Mo-Zn compound MoZn5 (space group Immm, #71), (100)-oriented surface | r2SCAN meta-GGA | γ_surf: 1.57 J m⁻²
cubic double perovskite Sr2AlTaO6 | HSE06 hybrid DFT | calculated direct band gap: 5.22 eV | bandgap calculated with spin–orbit coupling (SOC): 5.12 eV
strontium magnesium copper phosphide Sr17MgCu18P18 (space group P-3m1, #164), (10-11)-oriented surface | r2SCAN meta-GGA | γ_surf: 1.03 J m⁻²
Cd8Si8Sb15O (space group C2, #5) | HSEsol | atomic volume: 28.1 A^3/atom
strontium indium aluminum selenide SrInAlSe4 (space group P4/nbm, #125) | r²SCAN+rVV10 | lowest hole effective mass in any crystal direction: 0.80 m0 | hole effective mass in the heaviest direction: 1.64 m0 | energy separation between the VBM and the opposite-spin valence band edge: 0.00 eV | energy separation to the next band at the valence band maximum: 0.32 eV
Au-Sn compound Au3Sn (space group I4/mmm, #139), (110)-oriented surface | RPBE | H adsorption energy (RPBE): 0.39 eV
lanthanum copper oxide La2Cu2O5 (space group Pbam, #55) | r2SCAN meta-GGA | D_calc: 7.21 g/cm^3 | signed distance to the hull of all other phases (positive above): 13 meV per atom | cohesive energy Ec: 5.71 eV per atom
zinc-blende AlAs (space group F-43m), (110) surface | HSE06, as a correction to r²SCAN+rVV10 | IP (HSE06): 5.78 eV | EA (HSE06): 3.70 eV [experiment: AlAs (F-43m): ionisation energy 6 eV, electron affinity 3.5 eV (300 K)]